| formula | symmetry | case | method | remark | electron effective mass m* [m₀] | measured |
|---|---|---|---|---|---|---|
| 36H-carborundum | - | +1.5% axial strain in the [0001] direction | PBEsol | - | 0.52 | unstrained SiC (phase not stated): electron mass 0.6 m_e |
| orthorhombic CH$_{4}$N$_{2}$O | P2$_{1}$2$_{1}$2, No. 18 | under 0.5 GPa pressure | AK13 | doubtful | 4.00 | - |